Task: estimate the CCSD(T)//ωB97X-D3(BJ) result for gas-phase ligand exchange between WOCl₄ and SiH₃N(CH₃)₂ to form WO(N(CH₃)₂)Cl₃ and SiH₃Cl (remark: not checked against measurements).
Answer: enthalpy change of the reaction at 298 K -81.6 kJ mol⁻¹

Q: What does r2SCAN on HSE06 geometries give for the Ti–vacancy complex (Ti_{Hf}–V_{O}) in monoclinic HfO₂ in P2₁/c (charge -2, spin 1, on the O site with 4 Hf at a mean 2.20 Å, about C1 symmetry, nucleus: Ti with 6 O at 2.13 to 2.29 Å, part of the defect and with the most spin) (remark: transition-metal guests' couplings missed their lab check; much of the isotropic part may be the PAW potential's error; the orbital term is left out, and may be large; in a test radical the isotropic part was over 25% off the all-electron value)?
A: The ⁴⁷Ti isotropic hyperfine coupling constant is 7.84 MHz.

Q: What does r2SCAN give for an H atom (neighbours Zn at 1.59 Å (which has 3 O), Zn at 1.65 Å (3 O); nearest O at 2.55 and 2.62 Å) at an O vacancy holding one H (charge -1; as H on metal; the missing O was bonded to 1 Ga and 2 Zn; nearest metals Zn at 1.6 Å, Ga at 1.7 Å, Zn at 2.1 Å, Zn at 2.8 Å and Zn at 3.7 Å) in amorphous InGaZnO4 of low density (5.24 g/cm³) (remark: such values missed their lab check, which had only other elements; a learned potential made the glass; it may ionize in a larger cell; metals trap two of the electrons, and in HSE06 such forms are almost never as stable as charge +1)?
A: The C_Q(²H) is 0.077 MHz and the asymmetry η_Q of the quadrupole coupling tensor is 0.42.

Task: estimate the ωB97X-D3(BJ) result for gaseous Cu(acac)(PH3) (name: (acetylacetonato)(phosphine)copper).
Answer: energy of zero-point vibrations 3.825 eV

Task: estimate the r2SCAN result for B20 CoSi(001)/TiN(111) CSL heterointerface (N-terminated TiN) with interstitial F (one solute atom per 1.15 nm², matched at 6:15 surface cells, rotated by 0°, TiN strained by 1.5% and -2.4%) (remark: not checked against measurements; an idealized interface, with no sites tried inside the TiN; may not be fully relaxed; the host has moments that may be an artifact; the interface was relaxed in a higher electronic state).
Answer: lowest segregation energy relative to an interstitial site in bulk CoSi (negative = favored) -4.25 eV

Q: What does r2SCAN give for heavily Ta-doped ZnO (P6₃mc) at a doping level of 8.8×10²⁰ cm⁻³ (2.08% of Zn replaced) (periodic array of neutral dopants, at the undoped r2SCAN lattice, site symmetry 3m, no spin-orbit coupling) (remark: not checked against measurements; its carriers are neither clearly free nor bound)?
A: The folding-corrected conduction band slope dE/dk relative to the undoped band's, at the energy one electron per dopant would fill up to is 0.85, the spectral weight retained by the unfolded CB at the energy that one electron per dopant would fill it to is 70 %, the Ta-derived fraction of the conduction band (CB) at the nominal Fermi level for one electron per impurity is 1.8 % and the projected weight of the undoped conduction band on the atom to be replaced, at the level one electron per dopant would reach is 0.9 %.

Q: What does HSE06 ΔSCF give for an O atom (bonded to 3 Al at 1.78 to 1.93 Å; 2.3 Å from the defect's centre; 4.6 Å into the amorphous Al2O3 from the interface) at an O vacancy (charge 0; 5.4 Å into the amorphous Al2O3 from the interface) in a stack of a-Al₂O₃/β-Ga₂O₃(-201) (remark: atoms' shifts narrowly missed their lab check; one small model of the interface; the glass has partly ordered)?
A: The O 1s core-level shift (CLS) referenced to the same atom in the defect-free cell is -0.53 eV.

Task: estimate the r2SCAN-D4//ωB97X-D3(BJ) result for the gas-phase ion-pair formation e⁻ + GeMe3(OtBu) → GeMe2(OtBu)⁺ + CH3⁻ + e⁻ (remark: not checked against measurements).
Answer: thermodynamic threshold (T = 0 K) 9.39 eV

Q: What does HSE06 give for C on Si's site next to Mg on Si's site in α-quartz SiO2 in P3221 (charge -1, spin 1/2, about C1 symmetry, nucleus: O with 1 Si at 1.66 Å, with the most spin)?
A: The p contribution to the site's PAW-sphere spin magnetisation is 0.721 electrons.

Task: estimate the r2SCAN ΔSCF on r2SCAN+rVV10 geometries result for a surface Co atom (bonded to 7 Si, and to I of the adsorbate; 0.5 Å below the adsorbate-free surface's top heavy atom; one of 2 alike) beside reacted SiH2I2 (split into SiH2 (on Co and Si) and 2 × I (on Co and Si)) on (111)-oriented CoSi₂ with a bare surface ending in the atomic planes Si, Co, Si (coverage 0.91 per nm²) (remark: its lab check passed, but had no case like this; other products may be lower).
Answer: Co 2p3/2 CLS relative to the substrate component -0.18 eV, initial-state part of BE(Co 2p3/2) − BE(substrate Co 2p3/2) -0.06 eV and Co 2p3/2 XPS shift due to final-state effects, measured from the substrate's own peak -0.12 eV

Q: What does ωB97M-V//ωB97X-D3(BJ) give for gaseous PGMEA (name: 1-methoxy-2-propyl acetate)?
A: The vertical ionisation energy (VIE) is 9.91 eV.

Task: estimate the r2SCAN-D4//ωB97X-D3(BJ) result for gaseous Fe(dmbd) (name: (2,3-dimethylbutadiene)iron) (remark: the triplet is spin-contaminated, so the true gap may differ much).
Answer: electronic energy difference (triplet minus quintet) 0.40 eV

Q: What does r2SCAN give for an In atom (bonded to 5 O at 2.10 to 2.24 Å) in amorphous InGaZnO_x (In/Ga/Zn molar ratio 3/2/1) (defect-free, quenched sample 2) (remark: such values missed their lab check, which had only other elements; a learned potential made the glass)?
A: The ¹¹⁵In NQCC (C_Q) is 230 MHz and the asymmetry η_Q of the quadrupole coupling tensor is 0.37.

Q: What does r2SCAN give for an extra O atom in amorphous TiSi (in one cell, at the most stable site, with nearby atoms Ti 2.02, Ti 2.03, Ti 2.10, Ti 2.17, Ti 2.23 Å away) (remark: a learned potential made the glass)?
A: The lowest of the three O vibrational frequencies with host atoms fixed is 341 cm⁻¹, the O vibrational frequency (host atoms fixed, middle of three modes) is 432 cm⁻¹ and the frequency of the highest of three localized O vibrations with the host held fixed is 459 cm⁻¹.

Task: estimate the PBEsol result for interstitial B at the coincidence interface of B20 CoSi(001) with O-terminated α-quartz SiO2(0001) (one solute atom per 1.54 nm², matched at 8:7 surface cells, rotated by 0°, SiO2 strained by 2.9% and 1.8%) (remark: not checked against measurements; an idealized interface, with no sites tried inside the SiO2; the partner has distorted; the host has moments that may be an artifact; the interface was relaxed in a higher electronic state).
Answer: lowest segregation energy relative to an interstitial site in bulk CoSi (negative = favored) -3.91 eV

Task: estimate the LAK + Boltzmann transport with a constant relaxation time result for Al8Mo3 in C2/m (r2SCAN structure, axes b < a < c) (remark: the same calculation in r2SCAN missed its lab check on Hall coefficients for a constant mean free path; its Fermi surface is small, so slight doping could change this greatly; it has a gap, or nearly one, in some functional, so may be no metal; a component's sign depends on the scattering that is assumed).
Answer: direction-averaged ordinary low-field Hall coefficient R_H at 295 K (negative for electrons) -877 ×10⁻¹⁰ m³/C

Q: What does r2SCAN give for non-polar orthorhombic (Pbcn) Hf0.5Zr0.5O2 with Ti on 37.5% of the cation sites (stress-free, one quasi-random Ti12Hf10Zr10O64 cell) (remark: not checked against measurements)?
A: The relative energy (monoclinic phase = 0) is 15.5 meV per formula unit.

Q: What does PBEsol on HSE06 geometries give for interstitial C (charge -1; spin moment 1 μB; 4.5 Å into the amorphous SiO2 from the interface; nearest its centre are C at 0.0 Å, O at 1.4 Å and Si at 1.8 Å) in a stack of SiO₂/4H-SiC(11-20) interface (remark: atoms' shifts narrowly missed their lab check; one small model of the interface)?
A: The initial-state O 1s BE with the defect minus that without it, for one atom 1.4 Å from the defect center is 0.42 eV, the initial-state contribution to the defect-induced Si 2p binding-energy shift ΔE_B of an individual atom 1.8 Å from the defect center (algebraically lower of 2 distinct shifts at that distance) is -1.33 eV, the initial-state Si 2p core-electron binding energy shift (ΔCEBE) induced by the defect on one atom lying 1.8 Å from its centre, the higher in value of 2 classes at that radius is -0.88 eV, the initial-state O 1s BE with the defect minus that without it, for one atom 2.5 Å from the defect center is -1.17 eV, the initial-state Si 2p BE with the defect minus that without it, for one atom 2.7 Å from the defect center is -0.20 eV and the initial-state O 1s BE with the defect minus that without it, for one atom 2.7 Å from the defect center is -0.75 eV.

Q: What does B2GP-PLYP-D3(BJ)//ωB97X-D3(BJ) give for the gas-phase dissociative electron attachment e⁻ + RhCl2Br → RhClBr⁻ + Cl (remark: not checked against measurements; a ground state's spin is unsure)?
A: The thermodynamic threshold (T = 0 K) is -1.15 eV.

Q: What does HSE06 on r2SCAN geometries give for an excess Rh atom in non-crystalline Al₂O₃ (charge +2, Fermi level at mid-gap, mean over cells' lowest sites) (remark: not checked against measurements; a learned potential made the glass)?
A: The solution energy relative to a free Rh atom is -1.71 eV.

Q: What does r2SCAN+rVV10 give for ZrCl₄ on Cl-terminated Si(111), all top-layer Si dangling bonds capped by Cl (coverage 0.87 per nm², intact)?
A: The net atoms-in-molecules (Bader) charge on the adsorbate is 0.01 e and the ΔE_vac on adsorption is 0.04 eV.

Task: estimate the r2SCAN + transition-state theory with r2SCAN vibrations result for paired Cu and Al vacancies in CuAl₂ in I4/mcm (remark: this method missed its lab check on diffusion in compounds; a lower path may exist).
Answer: log₁₀(D_d / cm² s⁻¹) of the defect itself at 300 °C, perpendicular to the c axis -9.4

Task: estimate the PBEsol (partly with r2SCAN force constants) + T-matrix and Boltzmann transport result for Mn on Si's site in β-Si3N4 in P63/m (charge -2, 5 unpaired electrons, no free-carrier scattering, 1e20 defects/cm³, averaged over directions) (remark: the same calculation in r2SCAN missed its lab check on dopants that give free carriers; the defect's scattering is probably a little low; leaves out scattering by the defect's spin or reorientation; may not be converged in the phonon mesh; this method makes the pure crystal's conductivity far too high).
Answer: κ_L at 200 K 84.5 W/mK, κ_L at 400 K 49.5 W/mK and κ_L at 600 K 36.4 W/mK

Q: What does r2SCAN on HSE06 geometries give for a vacancy of O in monoclinic ZrO2 in P21/c (charge -1, spin 1/2, on the O site with 4 Zr at a mean 2.21 Å, about C1 symmetry, nucleus: Zr with 6 O at 2.07 to 2.26 Å, 3.43 Å from the atom with the most spin) (remark: hardly checked against measurements for such a metal; much of the isotropic part may be the PAW potential's error; the isotropic part is numerically unsure by about 3 MHz; the orbital term is left out, and may be large; the isotropic part lacks core polarization; in a test radical the isotropic part was over 25% off the all-electron value)?
A: The isotropic ⁹¹Zr HFCC is -19.2 MHz.

Q: What does rev-vdW-DF2 give for the elementary step Mo(CH₂CHCHCH₂)₃* + * → Mo(CH₂CHCHCH₂)₂(CH₂CHCCH₂)* + H* on Mo(110) (remark: this method missed its lab check)?
A: The energy barrier for the surface reaction from the adsorbed initial state is 0.49 eV and the saddle-point energy with respect to the gaseous reactant is -5.72 eV.

Task: estimate the HSE06-D3(BJ)//r2SCAN+rVV10 result for the etch step (*Ge)GeF3 + H2O(g) → *GeH + GeF3(OH)(g) (H2O breaking the last Ge-Ge back bond; once the site has reacted with 2 HF) on (2×1)-reconstructed Ge(100) surface with each dimer atom capped by a single H (1.28 nm² cell) (remark: r2SCAN+rVV10 missed its lab check on barriers).
Answer: activation barrier relative to the adsorbed reactants 2.33 eV and energy of the transition state with respect to the infinitely separated reactants 2.03 eV

Q: What does r2SCAN give for an In atom (bonded to 5 O; 2.84 Å from the defect) at interstitial H (charge -1; as a hydroxyl; nearest metals In at 2.4 Å, In at 2.7 Å, In at 2.7 Å, In at 2.7 Å and In at 2.8 Å) in amorphous oxide of In and Zn in the atomic ratio 5:1 (remark: not checked against measurements; a learned potential made the glass; it may ionize in a larger cell; metals trap two of the electrons, and in HSE06 such forms are almost never as stable as charge +1; without the cell's charged background, about 0.2 eV higher per unit of positive charge; with the core hole its sign may differ)?
A: The In 1s BE shift (initial state only) vs. mean In BE of the defect-free film is 0.19 eV and the initial-state In 1s core-level shift (CLS) from the same atom's binding energy in the pristine structure is 0.13 eV.

Q: What does HSE06 give for a B-on-Si substitution (B_{Si}) in hafnon (HfSiO₄) (charge 0, spin 1/2, about Cs symmetry, nucleus: Hf with 8 O at 2.06 to 2.30 Å, 2.3 Å from the atom with the most spin)?
A: The Voronoi atomic spin population ρ is -0.007 electrons, the p contribution to the site's PAW-sphere spin magnetisation is -0.001 electrons and the d-projected spin magnetization within the atom's PAW sphere is -0.006 electrons.

Q: What does rev-vdW-DF2//r2SCAN+rVV10 give for the reaction N-H* + BCl3 → N-BCl2* + HCl on amorphous Si₂N₂O with surface coverages of 1.7 nm⁻² for NH₂, 3.4 nm⁻² for OH and 3.4 nm⁻² for NH (1.18 nm² cell) (remark: not checked against measurements; its edge-sharing tetrahedra may be unusually reactive; one patch of a glass that a learned potential made; the adsorbed by-product has given its proton to another atom; the slab has a lower form)?
A: The reaction energy with the products still adsorbed, referenced to the separated reactants is -1.01 eV and the desorption energy E_des of the gas-phase product is 0.61 eV.

Task: estimate the r2SCAN result for interstitial N₂ in amorphous In-Ga-O (In:Ga = 1:5) (charge 0, as an N2 molecule, with N bonded to no metal, and N bonded to no metal) (remark: a learned potential made the glass).
Answer: bond distance R_N–N 1.096 Å, highest harmonic wavenumber of the defect with the host atoms frozen 2374 cm⁻¹ and average Bader charge of those N atoms -0.03 e

Task: estimate the transition-state theory on rev-vdW-DF2//r2SCAN+rVV10 result for tetrakis(dimethylamido)molybdenum adsorbed on a full inhibitor layer of bis(dimethylamino)dimethylsilane (bound by SiMe2(NMe2)2 + H* → SiC4H12N* + C2H7N; 1.8 per nm²), less one molecule per cell, on a-Al₂O₃ (7.2 OH/nm²) (1.11 nm² cell) (remark: not checked against measurements; its electronic state is in doubt; one patch of a glass that a learned potential made; the slab has a lower form; with estimated vibrations).
Answer: base-10 logarithm of the rate constant for desorption of the intact molecule in s⁻¹ at 150 °C 11.1

Task: estimate the ωB97M-V/C-PCM//B3LYP-D4 with no outer waters and a literature proton hydration energy result for the aqueous-phase conversion of [BF(OH)₃]⁻ to [BOF(OH)₂]²⁻ with release of H⁺ (remark: the same calculation in ωB97M-V/SMD missed its lab check).
Answer: −log₁₀ K_a (T = 25 °C) 37.3